[r²SCAN] 6H-perovskite Ru2ZnBa3O9(0001) surface: Ead of H using r²SCAN = -0.93 eV
[r²SCAN] Cu2HgSiTe2Se2 in P1: calculated smallest direct gap = 0.49 eV
[r²SCAN] ZnTm3N(010) surface in Pnma: γ_surf = 1.4 J/m^2
[the study of doping limits (r2SCAN+rVV10, against HSE06's band edges)] Ca5BC4Cl3 in Cmcm: n-type doping limit below the CBM = -0.36 eV, p-type Fermi level limit above Ev = 0.77 eV
[r²SCAN] ZrHf in P-6m2 (remark: −3.08 eV on another face): Ead of F using r²SCAN = -2.595 eV
[HSE] orthorhombic HfCaO3: volume per atom = 13 Å^3/atom
[r2SCAN+rVV10] rhombohedral Bi2Se3: energy barrier for interlayer sliding = 2.60 meV/Å^2, barrier height for layer gliding (at the higher-barrier gap where there are two) = 2.60 meV/Å^2
[the study of a defect (r2SCAN+rVV10, against HSE06's band edges)] Sn3WO6 in C2/c, interstitial F: formation energy of the defect with the Fermi level at mid-gap, under growth conditions that favour it = 0.85 eV, energy to form the interstitial from its elemental reservoir at a mid-gap Fermi level = -2.81 eV
[GGA-PBEsol] Hf2YB6 in P6/mmm: E_f = -0.9 eV atom⁻¹
[a learned potential (on structures that it relaxed and DFT didn't)] Ni12CoGe3 in P4/mmm, ion: Ni, by: vacancy, directions: 1: activation energy for nickel migration by the vacancy mechanism along the most favourable path, from a machine-learned interatomic potential = 1.06 eV
[r²SCAN] WNdBaNaO6(100) surface in F-43m: γ_surf = 0.9 J/m^2
[r²SCAN] SnLa2As(10-14) surface in R-3m (remark: on (10−14), next to La): dissociation barrier of adsorbed H2 (r2SCAN) = 0.11 eV, energy of the H2 dissociation transition state with the r2SCAN functional = 0.00 eV